DFT results

Crystal  Symmetry  System  Functional  Result
Cr3Ni12Zn  P4/mmm  -  r²SCAN  average volume per atom 11.0 Å3/atom
Pb8BiIn15O40  Cm, monoclinic  -  a learned potential, harmonic, on a structure that the potential relaxed and DFT didn't  frequency of the softest zone-centre optic mode with a machine-learning interatomic potential (negative when imaginary) -11 cm⁻¹; ω_max(Γ) (MLIP, no LO-TO splitting) 744 cm⁻¹; minimum phonon frequency over cell-doubling q-points with a machine-learned interatomic potential (negative values denote imaginary frequencies) -19 cm⁻¹; MLIP minimum phonon frequency ω_min (negative if imaginary, otherwise 0) -19 cm⁻¹; highest phonon frequency from a machine-learned interatomic potential 745 cm⁻¹
LaMgSn2  I-42m, tetragonal  compare: mixture  RPBE against the same mixture relaxed again  energy above the competing-phase mixture (RPBE) -9 meV/atom
Ba2Cu2ThTe5  C2/m, monoclinic  -  HSE  calculated direct band gap 0.97 eV; calculated fundamental gap including spin–orbit effects 0.61 eV
Ti3W(PO4)6  R3, rhombohedral  -  HSE  calculated direct band gap 3.99 eV
Sr24MnHf3O32  Pm-3m, cubic  -  HSE  calculated energy gap 3.94 eV
MgMoN2  P63/mmc  neutral N vacancy  r²SCAN  total magnetic moment change ΔM upon vacancy formation 1 μ_B
Fe3Co2  I4/mmm  elements: metals  r²SCAN  lowest formation energy of an A_B + B_A antisite defect pair 0.34 eV